Rh2Ni2AsP [P4mm]
functional: PET-OMat-S (machine-learned potential)
bulk modulus B: 207 GPa

ScO2 [C2/m]
functional: r²SCAN
length of lattice vector a: 6.569 Å
b lattice parameter: 3.368 Å
length of lattice vector c: 5.745 Å
ρ: 4.042 g cm⁻³
mean nearest-neighbor separation: 1.890 Å
mean nearest-neighbor distance d_NN(O): 1.779 Å

Hg3MgS2Se2 [Cmm2]
functional: rSCAN
calculated minimum direct band gap: 0.470 eV

Tl2Ga2Se3Te [R3m], +2.4% biaxial strain in the (0001) plane, other dimensions held
functional: HSE06+D3(BJ)
calculated E_g: 0.31 eV

Rb2Ag2ThS4 [C2/m], on the lattice of K2Ag2ThS4
functional: GGA-PBEsol
lowest optical phonon frequency at Γ (imaginary shown as negative): 63.16 cm^-1
mean electronic dielectric constant ε_∞: 5.774
static refractive index n(0) averaged over directions: 2.403

AgYTe2 [R3m]
functional: LDA
atomic volume: 32.5 A^3/atom

La3Lu3Bi2O6 [Cm]
functional: r2SCAN+D3(BJ)-ATM
atomic volume: 19.8 A^3/atom

PdPtAgAl [I4/mmm], on the lattice of PdPtAgGa
functional: SevenNet-0 (machine-learned potential)
lowest optical phonon frequency at Γ (imaginary shown as negative): 76.48 cm^-1